Computed values

amorphous 66.7SiO2·19.3K2O·14B2O3 | r2SCAN+rVV10 (remark: a learned potential made the glass) | harmonic cV at 500 K 0.959 J g⁻¹ K⁻¹ | harmonic cV at 600 K 1.02 J g⁻¹ K⁻¹